{"compound": "L12 Al3Sc", "space_group": "Pm-3m", "system": "Cu at the Sc position (Cu_Sc)", "method": "DFT-r2SCAN", "remark": "not checked against measurements", "lowest principal value of the force dipole tensor (positive when it dilates the crystal) [eV]": -2.9, "intermediate eigenvalue of the elastic dipole tensor (positive for lattice expansion) [eV]": -2.9, "highest principal component of the elastic dipole tensor, P_max (positive for expansion of the host) [eV]": -1.5}
{"compound": "the reaction CH3CH2CH2CH* → CH3CH2CH2C* + H* on Si-terminated HfSi(210) (axes b < c < a)", "method": "r²SCAN+rVV10//rev-vdW-DF2", "remark": "not checked against measurements", "energy of reaction with all species adsorbed separately [eV]": 0.44}
{"compound": "polar Pca2₁ phase of ZrO2 with 9.38 cat.% Ti", "system": "stress-free, one quasi-random Zr29Ti3O64 cell, single domain, axis 1 the long one and 3 along the polarization as counted from fluorite", "method": "DFT-r2SCAN", "remark": "not checked against measurements", "piezoelectric strain coefficient d33 [pm/V]": -2.5, "piezoelectric strain coefficient d31 [pm/V]": -10.7, "piezoelectric strain coefficient d32 [pm/V]": -3.0, "piezoelectric strain coefficient d15 [pm/V]": -9.1, "piezoelectric strain coefficient d24 [pm/V]": 9.4, "effective thin-film piezoelectric constant d33,f, clamped in plane, along c [pm/V]": -5.47}
{"compound": "amorphous indium zinc oxide with an atomic In:Zn ratio of 5:1", "system": "O atom (bonded to 3 In and 1 Zn at 2.12 to 2.29 Å), defect-free, quenched sample 2", "method": "HSE06 on r²SCAN geometries", "remark": "such values missed their lab check; a learned potential made the glass; the sign means little, as η is near 1", "NQCC C_Q for ¹⁷O [MHz]": -4.03}